Formula & Space group & Functional & B$_{0}$ [GPa] \\
\hline
ScInGaN$_{3}$ & P3m1, trigonal & DFT (PBEsol) & 203 \\
ordered Ge$_{0.25}$Sn$_{0.375}$Si$_{0.375}$ & R3m, rhombohedral & GFN1-xTB (tight binding) & 63 \\